Computed values

According to r2SCAN+rVV10 on rev-vdW-DF2 geometries, an ordered monolayer of C6H6O (R-OH → RO* + ½ H2, R = phenyl) on bare Mo(110) (4.09 molecules per nm², 2 per cell) (remark: not checked against measurements) has a Φ_bare of 4.77 eV.